DFT results

When a surface P atom (bonded to 3 In, and to Hf of the adsorbate; 0.3 Å below the adsorbate-free surface's top heavy atom) beside the adsorbed product of the step HfCl4 → HfCl3* + Cl* on bare InP(110) (coverage 0.68 per nm²) is calculated with r2SCAN+rVV10 (remark: the product may have lower forms), the shortest P-In bond distance is 2.57 Å, the longest P–In bond length is 2.68 Å and the distance from surface P to the bonded Hf atom of the adsorbate is 2.48 Å.